Simulation summary

transition-state theory on RPBE//r2SCAN+rVV10 gives the etch step (*Si)2(*SiI)SiI + HI(g) → (*Si)2SiI2 + *SiHI (HI breaking the Si-Si dimer bond) on Si(100)-(2×1) surface with every surface dimer terminated by one I per atom (simulation cell with a 1.18 nm² cross-section parallel to the surface) (remark: r2SCAN+rVV10 missed its lab check on barriers; a lower path may exist; includes the strain of a crowded layer) a log10(rate/s⁻¹) per free site, from the gas at 1 Torr and 25 °C of -46.8, a log10(rate/s⁻¹) per free site, from the gas at 1 Torr and 250 °C of -26.0 and a log10(rate/s⁻¹) per free site, from the gas at 1 Torr and 600 °C of -14.8. transition-state theory on ωB97M-V//r2SCAN+rVV10 gives the reaction (O)2Al(OiPr)* + H2O → (O)2Al(OH)* + iPrOH (co-reactant's ligand exchange; following O-H* + AlMe2(OiPr) → O-AlMe(OiPr)* + CH4 and then O-H* + O-AlMe(OiPr)* → (O)2Al(OiPr)* + CH4; the grafted Al is bonded to one Al, two O and one OH of the surface) on hydroxylated α-Al2O3(0001) with 15.3 bridging OH/nm² (cell cross-section 1.37 nm² parallel to the surface) (remark: r2SCAN+rVV10 missed its lab check on barriers; the products lie above the transition state) a log10(rate/s⁻¹) per free site from the gas at 1 Torr, 100 °C of 3.1, a log10(rate/s⁻¹) per free site from the gas at 1 Torr, 200 °C of 2.9, a log10(rate/s⁻¹) per free site from the gas at 1 Torr, 300 °C of 2.7, a log10(rate/s⁻¹) per free site from the gas at 1 Torr, 400 °C of 2.7, a log k (base 10, s⁻¹) referenced to the adsorbed state, T = 100 °C of 5.2 and a log k (base 10, s⁻¹) referenced to the adsorbed state, T = 200 °C of 6.9. transition-state theory on RPBE//r2SCAN+rVV10 gives the reaction Si3H8(g) → Si2H5* + SiH3* (dissociative adsorption) at the two atoms of one dimer (bare Ge and bare Ge) on otherwise H-covered Ge(001)-2×1 (2.56 nm² cell) (remark: r2SCAN+rVV10 missed its lab check on barriers; one fragment hasn't reached its own site) a log10(rate/s⁻¹) per free site from the gas at 1 Torr, 300 °C of -9.5, a log10(rate/s⁻¹) per free site from the gas at 1 Torr, 400 °C of -8.1 and a log10(rate/s⁻¹) per free site from the gas at 1 Torr, 500 °C of -7.0. transition-state theory on r2SCAN+rVV10 predicts that the reaction O-ZnEt* + H2O → O-Zn(OH)* + C2H6 (co-reactant's ligand exchange; following O-H* + ZnEt2 → O-ZnEt* + C2H6; the grafted Zn is bonded to one O and one OH of the surface) on bixbyite In2O3(111) with a bridging hydroxyl coverage of 3.4 OH/nm² (cell cross-section 1.78 nm² parallel to the surface) (remark: this method missed its lab check on barriers) has a log10(rate/s⁻¹) per free site from the gas at 1 Torr, 200 °C of 0.5, a log10(rate/s⁻¹) per free site from the gas at 1 Torr, 300 °C of 0.7, a log10(rate/s⁻¹) per free site from the gas at 1 Torr, 400 °C of 0.9, a log k (base 10, s⁻¹) referenced to the adsorbed state, T = 100 °C of -2.1, a log k (base 10, s⁻¹) referenced to the adsorbed state, T = 200 °C of 1.0 and a log k (base 10, s⁻¹) referenced to the adsorbed state, T = 300 °C of 3.1. transition-state theory on rev-vdW-DF2//r2SCAN+rVV10 predicts that the etch step (*Ge)(*GeCl)(*Si)SiCl + Cl2(g) → (*Ge)(*Si)SiCl2 + *GeCl2 (Cl2 breaking the Si-Ge dimer bond) on Si0.5Ge0.5(100)-(2×1) with one Cl per dimer atom (simulation cell with a 1.22 nm² cross-section parallel to the surface) (remark: r2SCAN+rVV10 missed its lab check on barriers; a lower path may exist; one random arrangement of the alloy) has a log10(rate/s⁻¹) per free site, from the gas at 1 Torr and 25 °C of -11.1, a log10(rate/s⁻¹) per free site, from the gas at 1 Torr and 250 °C of -5.5, a log10(rate/s⁻¹) per free site, from the gas at 1 Torr and 600 °C of -2.3, a common logarithm of the elementary-step rate constant in s⁻¹ at 25 °C, referenced to the adsorbed state of -4.1 and a common logarithm of the elementary-step rate constant in s⁻¹ at 250 °C, referenced to the adsorbed state of 2.5. transition-state theory on RPBE//r2SCAN+rVV10 predicts that the reaction GaCH3(g) + H* → GaH(CH3)* (insertion in a surface bond) at a surface Ga atom on H-covered GaN(0001) surface (H adatoms at 0.75 per surface atom, 1.05 nm² cell) (remark: not checked against measurements) has a log10(rate/s⁻¹) per free site from the gas at 1 Torr, 700 °C of 2.1, a log10(rate/s⁻¹) per free site from the gas at 1 Torr, 900 °C of 2.1, a log10(rate/s⁻¹) per free site from the gas at 1 Torr, 1100 °C of 2.2, a log k (base 10, s⁻¹) referenced to the adsorbed state, T = 700 °C of 5.9, a log k (base 10, s⁻¹) referenced to the adsorbed state, T = 900 °C of 7.1 and a log k (base 10, s⁻¹) referenced to the adsorbed state, T = 1100 °C of 8.0. transition-state theory on RPBE//r2SCAN+rVV10 gives the reaction Ge2H6(g) → GeH3* + GeH3* (dissociative adsorption; GeH3 goes to the Si atom and GeH3 to the P atom) at the two atoms of one dimer (bare Si and bare P) on otherwise H-passivated Si(001)-2×1 surface (cell cross-section 2.36 nm² parallel to the surface) (remark: r2SCAN+rVV10 missed its lab check on barriers) a log10(rate/s⁻¹) per free site from the gas at 1 Torr, 400 °C of -4.6, a log10(rate/s⁻¹) per free site from the gas at 1 Torr, 600 °C of -3.0, a log10(rate/s⁻¹) per free site from the gas at 1 Torr, 800 °C of -1.9 and a log10(rate/s⁻¹) per free site from the gas at 1 Torr, 1000 °C of -1.2. transition-state theory on r2SCAN+rVV10 predicts that the ligand transfer F* + AlCl(CH3)2 → Cl* + AlF(CH3)2, which hands Cl to a top Hf atom (originally bonded to 5 F and 3 O) on fluorinated m-HfO2(-111), F areal density 18.3 × 10¹⁴ cm⁻² (simulation cell with a 1.31 nm² cross-section parallel to the surface) (remark: this method missed its lab check on barriers; a lower path may exist; the products lie above the transition state; the starting site has a lower form; the surface is metastable, as it has a lower form) has a log10(rate/s⁻¹) per free site, from the gas at 1 Torr and 350 °C of 4.2, a common logarithm of the elementary-step rate constant in s⁻¹ at 150 °C, referenced to the adsorbed state of 3.5, a common logarithm of the elementary-step rate constant in s⁻¹ at 250 °C, referenced to the adsorbed state of 5.2 and a common logarithm of the elementary-step rate constant in s⁻¹ at 350 °C, referenced to the adsorbed state of 6.3. transition-state theory on rev-vdW-DF2//r2SCAN+rVV10 gives the etch step (*Si)3CH + H2O(g) → (*Si)3C(OH) + H2(g) (H2O replacing H) on 4H-SiC(000-1) slab whose top-layer C atoms are each capped with a single H (computational cell spanning 0.98 nm² in the surface plane) (remark: r2SCAN+rVV10 missed its lab check on barriers; a lower path may exist; on the hexagonally stacked one of this polytype's two terraces) a log10(r/s⁻¹) for barrier crossing per vacant site from the gas at 1 Torr and 25 °C of -63.3, a log10(r/s⁻¹) for barrier crossing per vacant site from the gas at 1 Torr and 250 °C of -34.9, a log10(r/s⁻¹) for barrier crossing per vacant site from the gas at 1 Torr and 600 °C of -19.6 and a decadic logarithm of the barrier-crossing rate constant in s⁻¹ from the adsorbed state at 25 °C of -57.1. transition-state theory on ωB97M-V//r2SCAN+rVV10 with a CCSD(T) cluster correction gives the reaction O-SiHCl2* + H2O → O-SiHCl(OH)* + HCl (co-reactant's ligand exchange; following O-H* + SiHCl3 → O-SiHCl2* + HCl; the grafted Si is bonded to one O of the surface) on amorphous SiO2 with 4.1 OH/nm² (cell cross-section 1.45 nm² parallel to the surface) (remark: r2SCAN+rVV10 missed its lab check on barriers; one patch of a glass that a learned potential made) a log10(rate/s⁻¹) per free site from the gas at 1 Torr, 100 °C of -1.9, a log10(rate/s⁻¹) per free site from the gas at 1 Torr, 200 °C of -1.3, a log10(rate/s⁻¹) per free site from the gas at 1 Torr, 300 °C of -0.9, a log10(rate/s⁻¹) per free site from the gas at 1 Torr, 400 °C of -0.6, a log k (base 10, s⁻¹) referenced to the adsorbed state, T = 100 °C of 2.2 and a log k (base 10, s⁻¹) referenced to the adsorbed state, T = 200 °C of 4.1. transition-state theory on RPBE//r2SCAN+rVV10 predicts that the reaction AsH3(g) → AsH2* + H* (dissociative adsorption; AsH2 goes to the Ga atom and H to the As atom) at two bonded surface atoms (bare Ga and bare As) on clean GaAs (110) (cell cross-section 1.35 nm² parallel to the surface) (remark: r2SCAN+rVV10 missed its lab check on barriers) has a log10(rate/s⁻¹) per free site from the gas at 1 Torr, 400 °C of -6.1, a log10(rate/s⁻¹) per free site from the gas at 1 Torr, 550 °C of -4.5 and a log10(rate/s⁻¹) per free site from the gas at 1 Torr, 700 °C of -3.3. transition-state theory on RPBE//r2SCAN+rVV10 predicts that the ligand transfer F* + SiCl2(CH3)2 → Cl* + SiFCl(CH3)2, which hands Cl to the added Al atom (originally bonded to 5 F) on AlF3/α-AlF3(01-12) with one AlF3 unit added (simulation cell with a 1.92 nm² cross-section parallel to the surface) (remark: r2SCAN+rVV10 missed its lab check on barriers; the barrier may be largely the molecule's release from another site) has a log10(rate/s⁻¹) per free site, from the gas at 1 Torr and 150 °C of -15.8, a log10(rate/s⁻¹) per free site, from the gas at 1 Torr and 250 °C of -12.7 and a log10(rate/s⁻¹) per free site, from the gas at 1 Torr and 350 °C of -10.5.